Calculations on the In impurity on the (111) surface of Ir (iridium) [Fm-3m] (unreconstructed stepped (332) surface, 12.5 Å wide terraces, close-packed B steps with triangular microfacets, one step-edge Ir replaced by In every 8.1 Å along the edge) with PBEsol yield a height above the unrelaxed step edge of 0.25 Å, an offset from the unrelaxed step edge towards the lower terrace of 0.05 Å and a shortest In-Ir distance of 2.80 Å.